α-cristobalite SiO2(101) with 4.9 × 10¹⁴ NH2 groups per cm², reaction N-H* + Zr(NMe2)4 → N-Zr(NMe2)3* + HNMe2 (first ligand exchange), 1.63 nm² cell / r2SCAN+rVV10 (remark: the surface is metastable, as it has a lower form) / d(H–N) at the TS (bond formed): 1.35 Å / d(Zr–N) at the TS (bond formed): 2.40 Å / TS bond length of the N–H bond that is cleaved: 1.25 Å / TS bond length of the Zr–N bond that is cleaved: 2.28 Å / lower bound on the magnitude of the imaginary frequency at the transition state: 1037 1/cm